Simulation summary

Formula & Theory & Remark & Result \\
\hline
amorphous Ge21Sn6Te38Se35 & r2SCAN meta-GGA & a learned potential made the glass & static relative permittivity ε$_{r}$ 18.4 \\
amorphous Se$_{0.68}$As$_{0.32}$ & r2SCAN with HSE06's shift & a learned potential made the glass & optical constant n at 1550 nm 2.792 \\